First-principles data

crystal	theory	result
(O_S–V_S) pair, both in one S plane, in free-standing trigonal-prismatic (2H) monolayer MoS$_2$	rev-vdW-DF2	favored charge state with the Fermi energy at the gap centre 0.00 e
W_Se point defect in suspended monolayer 2H-WSe$_2$	rev-vdW-DF2	favored charge state with the Fermi energy at the gap centre 0.00 e
substitutional point defect N_B in an unsupported h-BN monolayer	dielectric-dependent range-separated hybrid r2SCAN	favored charge state with the Fermi energy at the gap centre 0.00 e; stable charge state, max. 1 e; q$_{min}$ (stable charge states) -1 e
Mo-site Re paired with a neighbouring Se vacancy in free-standing ML 2H-MoSe$_2$	rev-vdW-DF2	favored charge state with the Fermi energy at the gap centre 0.00 e
substitutional O on the Se site in freestanding 1T-PtSe$_2$ monolayer	HSE06	favored charge state with the Fermi energy at the gap centre 0.00 e; sole stable charge state 0.00 e
H on S's site in free-standing monolayer 2H-WS2	dielectric-dependent range-separated hybrid r2SCAN	favored charge state with the Fermi energy at the gap centre 0.00 e; stable charge state, max. 1 e; q$_{min}$ (stable charge states) -1 e
substitutional CH on the Te site in a freestanding 2H-MoTe$_2$ monolayer	r2SCAN+rVV10	favored charge state with the Fermi energy at the gap centre -1 e